DFT results

Calculations on ordered Mg$_{0.5}$Hg$_{0.5}$S [P3m1, trigonal] with PBEsol yield a directionally averaged hole effective mass (harmonic mean) of 0.300 m₀, a G$_{H}$ of 16.11 GPa, a VRH Young's modulus of 44.27 GPa, a total-energy difference E − E_P$\bar{4}$m2 of 2.25 meV per atom and a polycrystalline Poisson's ratio ν (Hill average) of 0.374. With r2SCAN, we obtain for RbNa$_{2}$LaI$_{6}$ [R3, rhombohedral] (remark: doubtful) a directionally averaged hole effective mass (harmonic mean) of 3.888 m₀. Calculations on CsAlTe2 [C2] with r2SCAN (remark: doubtful) yield a directionally averaged hole effective mass (harmonic mean) of 1.501 m₀, a G$_{H}$ of 3.26 GPa, a VRH Young's modulus of 8.30 GPa, a polycrystalline Poisson's ratio ν (Hill average) of 0.272 and a polycrystalline longitudinal elastic wave velocity v$_{l}$ of 1.673 km s⁻¹. Calculations on Rb2AuLiSe2 [C2/m] with PBEsol yield a directionally averaged hole effective mass (harmonic mean) of 1.160 m₀, a G$_{H}$ of 7.00 GPa, a VRH Young's modulus of 18.07 GPa, a polycrystalline Poisson's ratio ν (Hill average) of 0.291 and a polycrystalline longitudinal elastic wave velocity v$_{l}$ of 2.339 km s⁻¹. Calculations on NaBaHgBi [F-43m] with WC (remark: doubtful) yield a directionally averaged hole effective mass (harmonic mean) of 0.191 m₀. With r2SCAN+D4, we obtain for In7PAs6 [R3m] (remark: doubtful: the gap is so narrow that the bands may be inverted) a directionally averaged hole effective mass (harmonic mean) of 0.052 m₀. Calculations on RbCsMgBrCl$_{3}$ [I4mm, tetragonal] with r2SCAN (remark: doubtful) yield a directionally averaged hole effective mass (harmonic mean) of 3.051 m₀. With r2SCAN, we obtain for Ba2O2Te [C2/m] a directionally averaged hole effective mass (harmonic mean) of 0.661 m₀. Calculations on Rb2SeO2F4 [I4/mmm] with r2SCAN+D3(BJ) (remark: doubtful) yield a directionally averaged hole effective mass (harmonic mean) of 5.694 m₀. With HSE06, we obtain for MgPb$_{2}$SnTe$_{2}$S$_{2}$ [P2/m, monoclinic] (remark: doubtful: the gap is so narrow that the bands may be inverted) a directionally averaged hole effective mass (harmonic mean) of 0.086 m₀. Calculations on SnCd3Te4 [I-42m] with PBEsol yield a directionally averaged hole effective mass (harmonic mean) of 0.587 m₀. With r2SCAN, we obtain for Ba$_{2}$Ca$_{2}$SbTe$_{2}$Cl [I4/mmm, tetragonal] a directionally averaged hole effective mass (harmonic mean) of 0.380 m₀.